{"compound": "Si vacancy near the SiO2/Si0.75Ge0.25(001) interface (Si0.75Ge0.25 strained to Si)", "system": "distance from interface 2 into Si0.75Ge0.25 = 2.0 Å, 4 bonds to Si", "method": "HSE06", "remark": "one site in one model; one charge is only metastable; the defect moves or rebonds away from this site; includes a wider rearrangement of the stack; not converged with the cell's size; this method missed its lab check", "Et − Ev (-1/-2), Si0.75Ge0.25 [eV]": 1.15, "EC − Et (-1/-2, Si0.75Ge0.25) [eV]": -0.23, "thermodynamic transition level ε(-1/-2) relative to the valence band maximum of amorphous SiO2 [eV]": 5.54, "E_CBM(a-SiO2) − ε(-1/-2) [eV]": 1.93}